Calculated properties

compound, symmetry, theory, result
tungsten ruthenium silicide (WRu2Si), No. 123, MACE-MPA-0 (machine-learned potential), stiffness matrix element C44 128.0 GPa; isotropic Poisson ratio (VRH) 0.303; longitudinal sound velocity v_l (polycrystalline) 6.156 km s⁻¹; transverse wave speed c_T in a polycrystalline solid 3.270 km s⁻¹; elastic-constant Debye temperature T_D 454.8 K
niobium molybdenum chromium carbide (NbMoCr2C2), No. 99, PET-OMat-S (machine-learned potential), stiffness matrix element C44 121.4 GPa; isotropic Poisson ratio (VRH) 0.257; longitudinal sound velocity v_l (polycrystalline) 7.689 km s⁻¹; transverse wave speed c_T in a polycrystalline solid 4.395 km s⁻¹; elastic-constant Debye temperature T_D 646.5 K
intermetallic BaAu2InSn, No. 119, PET-OMat-S (machine-learned potential), stiffness matrix element C44 20.86 GPa; isotropic Poisson ratio (VRH) 0.356; longitudinal sound velocity v_l (polycrystalline) 2.807 km s⁻¹; transverse wave speed c_T in a polycrystalline solid 1.328 km s⁻¹; elastic-constant Debye temperature T_D 147.8 K
SbAsP6, R3, HSE06, stiffness matrix element C44 39.64 GPa; formation energy referenced to the R3 phases of AsP3 and SbP3 9.903 meV per atom; isotropic Poisson ratio (VRH) 0.266; longitudinal sound velocity v_l (polycrystalline) 4.307 km s⁻¹; transverse wave speed c_T in a polycrystalline solid 2.432 km s⁻¹; elastic-constant Debye temperature T_D 289.4 K